Computed values

AuAg2In intermetallic (I4/mmm) / r2SCAN / density of states within about 0.4 eV of the Fermi level 0.286 states/eV per atom
ZrWO4 (zirconium tungsten oxide) (I41/amd), (110) surface, 5.2 Å thick layer / r2SCAN+rVV10 / work function 3.33 eV
Fe3Sn intermetallic (P63/mmc), (10-10) surface, 4.6 Å thick layer / PBEsol / computed band gap 0.00 eV
CsKMgPb (P21/m), Rb substituting for Cs, 12.5% Rb / PBEsol / computed gap between filled and empty levels 0.019 eV
c-BN / HSE06 / computed widest gap near the Fermi level 5.793 eV / computed gap between filled and empty levels 5.793 eV [observed: band gap = 6.4 eV (zincblende, 300 K, indirect)]
TiPt2Cu intermetallic (P4/mmm) / PBEsol / energy of formation -0.70 eV per atom
Rh3Al4 intermetallic (R-3m), (0001) surface, 20.2 Å thick layer / SCAN+rVV10 (remark: doubtful: it includes the strain energy of another functional's geometry) / surface energy 1.84 J/m²
ordered CdS0.4Se0.6 (R3m) / HISS / computed band gap 1.92 eV